DFT results

compound & symmetry & functional & G-modulus [GPa] & Young's modulus [GPa] & Poisson's coefficient ν & theoretical density [g/cc] & hydrostatic bulk modulus [GPa] & universal anisotropy factor A_U \\
\hline
Nb14VW & P4/mmm & r²SCAN & 37.4 & 105 & 0.40 & 9.02 & 177 & 1.2 \\